Formula; Symmetry; System; Method; Remark; Emission width at 0 K (hole capture at charge -2) [eV]
monoclinic hafnium oxide; P21/c, No. 14; V_{O}-In_{Hf} associate, O site, CN = 3 (Hf), d_avg = 2.08 Å, M = 0 μB (q = -1), 1 μB (q = -2); hybrid DFT (HSE06); "the host also self-traps holes; such values missed their lab check"; 0.49